First-principles data

* BaSnN3 [Pm-3m], at a pressure of 1.5 GPa: PW91 mean density of states in a window of roughly ±0.2 eV centred on E_F 1.181 states/eV per atom
* Ta4GeC3 [P-43m]: GGA-PBE mean density of states in a window of roughly ±0.2 eV centred on E_F 0.363 states/eV per atom, polycrystalline shear modulus in the Voigt-Reuss-Hill approximation 14.64 GPa, polycrystalline Young's modulus (Hill) 42.71 GPa, single-crystal elastic constant C11 243.2 GPa, single-crystal elastic constant C12 135.0 GPa, single-crystal elastic constant C44 3.48 GPa
* fcc Al, under uniaxial strain of +2% in the [111] direction, other dimensions fixed: r²SCAN mean density of states in a window of roughly ±0.2 eV centred on E_F 0.370 states/eV per atom, avg. Fermi velocity v_F 15.62 10⁵ m/s
* Zr4Ge3Sn [P3m1]: GGA-PBEsol mean density of states in a window of roughly ±0.2 eV centred on E_F 0.645 states/eV per atom